Simulation summary

[r2SCAN] Sn3VO5 (P21/c, #14): density = 5.63 g/cm³, energy above competing phases = 30 meV/atom, cohesive energy = 4.98 eV/atom
[r2SCAN] ZnBe2Si3N6 (C222): density = 3.89 g/cm³, energy above competing phases = 54 meV/atom, cohesive energy = 5.52 eV/atom
[r2SCAN] Nb4Mn6ZnAl (P-3m1, #164): density = 7.41 g/cm³, energy above competing phases = 15 meV/atom, cohesive energy = 4.31 eV/atom, states at Fermi level = 0.62 per eV per atom
[r2SCAN+rVV10] Be4SnS4 (R3m, #160): density = 3.26 g/cm³, energy above competing phases = 154 meV/atom, cohesive energy = 4.43 eV/atom, states at Fermi level = 0.24 per eV per atom
[r2SCAN+rVV10] HfZrSn2O6 (R3, #146): density = 5.85 g/cm³, energy above competing phases = 157 meV/atom, cohesive energy = 6.40 eV/atom
[r2SCAN+rVV10] Ag2ZnSnS3 (P1, #1): density = 5.52 g/cm³, energy above competing phases = 65 meV/atom, cohesive energy = 3.40 eV/atom
[r2SCAN] Ta3O4N (C2/m, #12): density = 10.60 g/cm³, energy above competing phases = 223 meV/atom, cohesive energy = 7.30 eV/atom
[r2SCAN+rVV10] Zn3SnGe2Sb2Te2 (I-4m2, #119): density = 5.62 g/cm³, energy above competing phases = 45 meV/atom, cohesive energy = 2.91 eV/atom